At the r2SCAN level, an O atom (bonded to 2 In and 1 Ga; 3.75 Å from the defect) at an O vacancy (charge +2; the missing O was bonded to 3 In and 1 Ga; nearest metals In at 2.1 Å, Ga at 2.2 Å, In at 2.3 Å, In at 2.6 Å and Ga at 3.4 Å) in amorphous In-Ga oxide (In:Ga = 1:1) (remark: such values missed their lab check; a learned potential made the glass) shows a NQCC C_Q for ¹⁷O of 4.41 MHz and an electric-field-gradient (EFG) asymmetry η of 0.64.

At the r2SCAN level, an O atom (bonded to 4 Zn; 2.89 Å from the defect) at an O vacancy holding one H (charge -1; as H on metal; the missing O was bonded to 4 Zn; nearest metals Zn at 1.9 Å, Zn at 2.0 Å, Zn at 2.1 Å, Zn at 2.2 Å and Zn at 3.4 Å) in amorphous Ga-Zn oxide (Ga:Zn = 1:5) (remark: such values missed their lab check; a learned potential made the glass; it may ionize in a larger cell; metals trap two of the electrons, and in HSE06 such forms are almost never as stable as charge +1) shows a NQCC C_Q for ¹⁷O of 0.67 MHz and an electric-field-gradient (EFG) asymmetry η of 0.26.

According to LAK on r2SCAN geometries, an O atom (bonded to 3 Ga; to 4 Ga without the defect; 3.56 Å from the defect) at interstitial H (charge +1; as a hydroxyl; nearest metals Ga at 2.4 Å, In at 2.6 Å, In at 2.7 Å, In at 2.8 Å and In at 3.1 Å) in In-Ga-O in the amorphous phase (In:Ga at. ratio 3:1) (remark: such values missed their lab check; a learned potential made the glass) has a NQCC C_Q for ¹⁷O of 3.30 MHz.

According to HSE06 on r2SCAN geometries, an O atom (bonded to 2 In and 1 Ga; 2.75 Å from the defect) at an O vacancy with one H 3.5 Å away (charge -1; as H on metal; the missing O was bonded to 2 In and 1 Zn; the metals nearest to the vacant site are In at 1.6 Å, Zn at 1.7 Å, Zn at 1.8 Å, In at 3.6 Å and Zn at 4.0 Å) in amorphous oxide with a metal composition of In:Ga:Zn = 2:1:2 (remark: such values missed their lab check; a learned potential made the glass; metals trap two of the electrons, and in HSE06 such forms are almost never as stable as charge +1) has a NQCC C_Q for ¹⁷O of 6.13 MHz.

At the LAK on r2SCAN geometries level, an O atom (bonded to 1 Ga and 3 Zn; 2.83 Å from the defect) at interstitial H (charge -1; as H on metal; nearest metals Zn at 1.6 Å, Zn at 1.6 Å, Ga at 3.0 Å, Zn at 3.5 Å and Zn at 3.6 Å) in amorphous Ga-Zn oxide (Ga:Zn = 1:2) (remark: such values missed their lab check; a learned potential made the glass; usually not the lowest form at this charge; includes a lasting rearrangement of the glass) shows a NQCC C_Q for ¹⁷O of 3.00 MHz.

According to LAK on r2SCAN geometries, an O atom (neighbours Ga at 1.86 Å (which has 4 O), In at 2.04 Å (5 O), In at 2.31 Å (5 O); 1.98 Å from the defect) at an O vacancy (charge +2; the missing O was bonded to 1 In and 2 Ga; nearest metals Ga at 2.2 Å, In at 2.2 Å, Ga at 2.8 Å, Zn at 3.0 Å and In at 3.1 Å) in amorphous oxide with a metal composition of In:Ga:Zn = 2:3:1 (remark: such values missed their lab check; a learned potential made the glass) has a NQCC C_Q for ¹⁷O of 6.31 MHz and an electric-field-gradient (EFG) asymmetry η of 0.17.

At the HSE06 on r2SCAN geometries level, an O atom (bonded to 3 In and 1 Ga; 2.82 Å from the defect) at interstitial H (charge -1; as H on metal; nearest metals In at 1.9 Å, In at 1.9 Å, Ga at 2.6 Å, In at 3.2 Å and Ga at 3.3 Å) in In-Ga-O in the amorphous phase (In:Ga at. ratio 2:1) (remark: such values missed their lab check; a learned potential made the glass; usually not the lowest form at this charge; includes a lasting rearrangement of the glass) shows a NQCC C_Q for ¹⁷O of 3.13 MHz.

At the LAK on r2SCAN geometries level, an O atom (bonded to 2 Ga and 1 Zn; 3.28 Å from the defect) at an O vacancy (charge +2; the missing O was bonded to 2 Ga and 1 Zn; nearest metals Zn at 2.5 Å, Ga at 2.9 Å, Ga at 2.9 Å, Zn at 2.9 Å and Ga at 3.1 Å) in amorphous Ga-Zn oxide (Ga:Zn = 1:1) (remark: such values missed their lab check; a learned potential made the glass; includes a lasting rearrangement of the glass; the sign means little, as η is near 1) shows a NQCC C_Q for ¹⁷O of -4.96 MHz.

According to HSE06 on r2SCAN geometries, an O atom (bonded to 2 In and 2 Zn at 2.00 to 2.16 Å) in amorphous oxide with a metal composition of In:Ga:Zn = 2:1:3 (pristine structure from quench run 7) (remark: such values missed their lab check; a learned potential made the glass) has a NQCC C_Q for ¹⁷O of 3.09 MHz.

According to HSE06 on r2SCAN geometries, an O atom (bonded to 3 In at 2.05 to 2.21 Å) in In-Zn-O in the amorphous phase (In:Zn at. ratio 2:1) (pristine structure from quench run 3) (remark: such values missed their lab check; a learned potential made the glass) has a NQCC C_Q for ¹⁷O of 2.97 MHz.

According to r2SCAN, an O atom (bonded to 1 In and 2 Ga at 1.83 to 2.08 Å) in In-Ga-O in the amorphous phase (In:Ga at. ratio 1:2) (pristine structure from quench run 4) (remark: such values missed their lab check; a learned potential made the glass) has a NQCC C_Q for ¹⁷O of 5.70 MHz and an electric-field-gradient (EFG) asymmetry η of 0.68.

According to LAK on r2SCAN geometries, an O atom (bonded to 1 Ga and 2 Zn; 2.85 Å from the defect) at interstitial H (charge -1; as H on metal; nearest metals Zn at 1.7 Å, Zn at 1.7 Å, Ga at 2.5 Å, Ga at 3.1 Å and Ga at 3.3 Å) in amorphous Ga-Zn oxide (Ga:Zn = 2:1) (remark: such values missed their lab check; a learned potential made the glass; usually not the lowest form at this charge; includes a lasting rearrangement of the glass) has a NQCC C_Q for ¹⁷O of 4.50 MHz.